Calculated properties

We ran a mean-field microkinetic model on RPBE//rev-vdW-DF2 (worse than guessing on published processes) on thermal ALD of Cu on Cu(111) from Cu(P(CH3)3)(acac), then CH3CH2I, then H2 (doses: 10 Pa for 2 s then 100 Pa for 10 s then 100 Pa for 10 s, with 5 s purges, acac: acetylacetonate) (remark: this model missed its lab check; the model has no sink for the precursor's carbon, so any that stays limits growth; etching; that may be false, as this functional puts deposition too far uphill; etching may be this functional's error) and found that its net Cu GPC at 400 °C is -1.3 atoms/nm².